DFT results

When aluminum at the titanium position (Al_Ti) in TiSi₂ (titanium silicide) (P3₂12) (1/9 substitution) is calculated with PBEsol (remark: doubtful: the average over energy may be far from the value at the Fermi level itself, and can even change the other way), the N(E) within ~0.4 eV of EF is 0.402 states/eV per atom. When a neutral Sc vacancy in SrScAs (P4/nmm) (48-atom cell) is calculated with TM, the N(E) within ~0.4 eV of EF is 0.893 states/eV per atom. When a neutral copper vacancy (V_Cu) (next to 4 In and 8 Ni) in Ni-Cu-In compound Ni₅Cu₃In₄ (P2/m) (24-atom supercell) is calculated with HSE06, the N(E) within ~0.4 eV of EF is 0.379 states/eV per atom. We ran PBEsol on silver at the niobium position (Ag_Nb) (site 3 of 3) in BaNb₇O₉ (barium niobium oxide) (P4/mmm) (14.3% Ag doping) and found that its N(E) within ~0.4 eV of EF is 0.307 states/eV per atom. When cobalt at the chromium position (Co_Cr) in W-Cr-Al compound WCr₄Al (F-43m) (1/16 substitution) is calculated with SCAN, the N(E) within ~0.4 eV of EF is 0.758 states/eV per atom. When the Y-Au-Cu-Zn compound Y₄AuCu₂Zn (R-3m) is calculated with HSEsol, the N(E) within ~0.4 eV of EF is 0.554 states/eV per atom. When neutral hydrogen at an interstitial site (Hᵢ) in LaCoC (lanthanum cobalt carbide) (P4₂/mmc) (24-atom supercell) is calculated with r²SCAN+rVV10, the N(E) within ~0.4 eV of EF is 0.590 states/eV per atom. We ran r2SCAN on the Ni-Al compound NiAl₁₂ (Im-3) and found that its N(E) within ~0.4 eV of EF is 0.384 states/eV per atom. When Y₂TaPt₄Ge₃ (yttrium tantalum platinum germanide) (C222) is calculated with SOGGA, the N(E) within ~0.4 eV of EF is 0.585 states/eV per atom. We ran PBEsol on arsenic at the silicon position (As_Si) (next to 3 Mo, 5 Si and 2 W) in MoW₃Ge₂Si₆ (C2/m) (1/18 substitution) and found that its N(E) within ~0.4 eV of EF is 0.181 states/eV per atom. When phosphorus at the selenium position (P_Se) in Mo₃TaS₇Se (P3m1) (1/4 substitution) is calculated with BEEF-vdW, the N(E) within ~0.4 eV of EF is 0.297 states/eV per atom. We ran TM on a neutral strontium vacancy (V_Sr) in Sr-Au-Zn-Ga compound Sr₂Au₃ZnGa₄ (P-4m2) (40-atom supercell) and found that its N(E) within ~0.4 eV of EF is 0.471 states/eV per atom. We ran LDA on LaGa₂Ge₂ (lanthanum gallium germanide) (P-3m1) and found that its N(E) within ~0.4 eV of EF is 0.328 states/eV per atom. We ran SOGGA on the Rh-Co compound Rh₇Co₂ (P-31m) (remark: not the ground state) and found that its N(E) within ~0.4 eV of EF is 1.501 states/eV per atom, its spin polarization near the Fermi level is -0.27 % and its highest spin moment of any atom is 1.718 μ_B. When lutetium at the yttrium position (Lu_Y) in Y₂GaTe (yttrium gallium telluride) (R-3m) (1/14 substitution) is calculated with HSE06, the N(E) within ~0.4 eV of EF is 0.336 states/eV per atom. We ran vdW-DF3-opt2 on the Mg-Cd compound MgCd₈ (I4/mmm) and found that its N(E) within ~0.4 eV of EF is 0.357 states/eV per atom.